{"formula": "TmBi₂O₄Cl", "sg": "P4/mmm", "case": "n-type carriers", "xc": "r2SCAN + spin-orbit coupling", "Seebeck coefficient at 300 K (doping 1e+18 per cm³) [μV/K]": -345, "Seebeck coefficient at 300 K (doping 1e+19 per cm³) [μV/K]": -162, "Seebeck coefficient at 300 K (doping 1e+20 per cm³) [μV/K]": -46}